Computed values

According to r2SCAN meta-GGA, ZrHfN2 (space group R-3m) has a D(E) averaged from about 0.2 eV below to about 0.2 eV above E_F of 0.305 states/eV per atom and a mean Fermi velocity ⟨v_F⟩ of 8.791 10⁵ m/s.

According to DFT (PBEsol), SnGe (space group I-4m2, no. 119) (+1% biaxial strain in (110), no Poisson relaxation) has a D(E) averaged from about 0.2 eV below to about 0.2 eV above E_F of 0.467 states/eV per atom and a mean Fermi velocity ⟨v_F⟩ of 11.96 10⁵ m/s.

According to PW91, CoMnLa2Si2 (space group P-4m2, no. 115) has a D(E) averaged from about 0.2 eV below to about 0.2 eV above E_F of 0.897 states/eV per atom, a spin polarization ratio near the Fermi energy of -43.08 % and a highest spin moment of any atom of 1.220 μB.

According to r2SCAN meta-GGA, V6SiAs (space group Pm-3, no. 200) (under uniaxial strain of -1.5% in the [001] direction) has a D(E) averaged from about 0.2 eV below to about 0.2 eV above E_F of 0.946 states/eV per atom, an energy relative to the unstrained structure of 2.493 meV atom⁻¹ and a uniaxial normal stress (compression negative) of -4.364 GPa.

At the PBE+D3(BJ) level, SnCuO2 (space group P4mm, no. 99) shows a D(E) averaged from about 0.2 eV below to about 0.2 eV above E_F of 0.456 states/eV per atom and a mean Fermi velocity ⟨v_F⟩ of 3.253 10⁵ m/s.

At the WC level, L10 ZnNi (under uniaxial strain of +1% in the [110] direction) shows a D(E) averaged from about 0.2 eV below to about 0.2 eV above E_F of 0.299 states/eV per atom, an energy relative to the unstrained structure of 0.425 meV atom⁻¹ and a uniaxial normal stress (compression negative) of 1.161 GPa.

At the revPBE level, TiVGeSi3 (space group C2, no. 5) shows a D(E) averaged from about 0.2 eV below to about 0.2 eV above E_F of 0.349 states/eV per atom.

At the PW91 level, NbTiSr2O6 (space group P4/mmm, no. 123) shows a D(E) averaged from about 0.2 eV below to about 0.2 eV above E_F of 0.209 states/eV per atom.

According to rev-vdW-DF2, NbPC (space group R-3m, no. 166) has a D(E) averaged from about 0.2 eV below to about 0.2 eV above E_F of 0.509 states/eV per atom.

According to DFT (PBE), MoCrTaC3 (space group P3m1, no. 156) has a D(E) averaged from about 0.2 eV below to about 0.2 eV above E_F of 0.462 states/eV per atom, a spin polarization ratio near the Fermi energy of -0.10 % and a highest spin moment of any atom of 1.806 μB.

At the DFT (PBE) level, NbTiBa2O6 (space group P4/mmm, no. 123) shows a D(E) averaged from about 0.2 eV below to about 0.2 eV above E_F of 0.218 states/eV per atom.

According to DFT (PBEsol), Co4GeSi (space group P-6m2, no. 187) (at 2.5 gigapascals) has a D(E) averaged from about 0.2 eV below to about 0.2 eV above E_F of 0.963 states/eV per atom.

According to r²SCAN+D3(BJ), SrZn2N2 (space group P2/m) (remark: doubtful: the average over energy may be far from the value at the Fermi level itself, and can even change the other way) has a D(E) averaged from about 0.2 eV below to about 0.2 eV above E_F of 0.173 states/eV per atom.

At the SCAN level, MoNbTe4 (space group P-6m2, no. 187) shows a D(E) averaged from about 0.2 eV below to about 0.2 eV above E_F of 0.527 states/eV per atom.

According to DFT (PBE), MoTiN (space group R3m, no. 160) (in the TiMoC lattice) has a D(E) averaged from about 0.2 eV below to about 0.2 eV above E_F of 0.579 states/eV per atom, a mean Fermi velocity ⟨v_F⟩ of 3.407 10⁵ m/s, an orientationally averaged unscreened plasma frequency of 3.890 eV, an unscreened plasma energy in the basal plane of 3.988 eV, an intraband plasma energy for polarisation parallel to the c axis of 3.686 eV and an orientation-averaged ρλ product of 12.28 10⁻¹⁶ Ω m².

At the PBE+rVV10L level, a 2D form of SbTaSe4 shows a D(E) averaged from about 0.2 eV below to about 0.2 eV above E_F of 0.181 states/eV per atom.

At the revPBE level, InCe2O2 (space group I4/mmm, no. 139) shows a D(E) averaged from about 0.2 eV below to about 0.2 eV above E_F of 1.446 states/eV per atom.

At the DFT (PBEsol) level, CaTl2Si2 (space group P4mm) (-1% biaxial strain in the (110) plane) (remark: doubtful) shows a D(E) averaged from about 0.2 eV below to about 0.2 eV above E_F of 0.241 states/eV per atom.

At the DFT (PBE) level, CoLiAs (space group P4/nmm, no. 129) shows a D(E) averaged from about 0.2 eV below to about 0.2 eV above E_F of 0.715 states/eV per atom.

At the DFT (PBE) level, CSi7 (space group Pm) (-1.5% uniaxial strain along [100]) shows a D(E) averaged from about 0.2 eV below to about 0.2 eV above E_F of 0.079 states/eV per atom, an energy relative to the unstrained structure of 3.052 meV atom⁻¹ and a uniaxial normal stress (compression negative) of -3.611 GPa.

According to PBE+D3(BJ), ReTaS2Se2 (space group P3m1, no. 156) has a D(E) averaged from about 0.2 eV below to about 0.2 eV above E_F of 0.751 states/eV per atom.

According to DFT (PBEsol), MoW4N5 (space group P-6m2, no. 187) (remark: doubtful) has a D(E) averaged from about 0.2 eV below to about 0.2 eV above E_F of 0.556 states/eV per atom.

At the DFT (PBE) level, Pb2ZrNbO6 (space group Fm-3m) (+1.5% shear strain between [110] and [001]) shows a D(E) averaged from about 0.2 eV below to about 0.2 eV above E_F of 0.376 states/eV per atom, an energy relative to the unstrained structure of -0.123 meV atom⁻¹ and a τ_shear of 0.174 GPa.

According to revTPSS, K2SbBiO6 (space group P4/mmm) (at 4 GPa) has a D(E) averaged from about 0.2 eV below to about 0.2 eV above E_F of 0.215 states/eV per atom.